Computed values

| compound | space group | system | functional | remark | result |
|---|---|---|---|---|---|
| gamma-TiAl | P4/mmm | Mg substituting for Al, 25% Mg | PBEsol+DMFT | - | largest lasting moment of a d shell in the paramagnet 0.389 μB; largest instantaneous moment of a d shell 1.703 μB |
| Zr₂Nb | P4/nmm | - | HSE06 | - | density of states within about 0.4 eV of the Fermi level 1.142 states/eV per atom |
| TaW3S5Se3 | Pm | Mo substituting for W (next to 2 S and 4 Se), 1 in 6 | optB88-vdW | doubtful: it includes the strain energy of another functional's geometry | substitution energy -0.34 eV |
| Cu3AsSe4 | I-42m | W substituting for Cu (site 2 of 2), 1 in 12 | r2SCAN | - | lattice constant a 5.580 Å; lattice constant c 11.37 Å; mean distance from the doped site to its 4 nearest neighbours 2.353 Å; change in volume per atom 3.389 % |
| Hf₂PSe (112̄0) surface | R3m | t_film = 5.4 Å | r2SCAN+rVV10 | doubtful: it includes the strain energy of another functional's geometry | surface energy 1.44 J/m² |
| Cs2NH5 | Cm | - | BLYP+D3(BJ) | doubtful: it relaxed to a cell whose proportions differ from the given one's by over 8% | computed band gap 3.17 eV |
| SrCaSb | I4/mmm | (100) surface, 9.7 Å film | PBEsol | - | ionization potential 2.65 eV |
| Fe2Co3 | I4/mmm | Ni substituting for Co (8-fold site), 1 in 15 | r2SCAN | - | density of states within about 0.4 eV of the Fermi level 0.498 states/eV per atom; spin polarisation near the Fermi level -45.19 %; net spin moment of the cell 55.54 μB; largest spin moment on one atom 3.039 μB |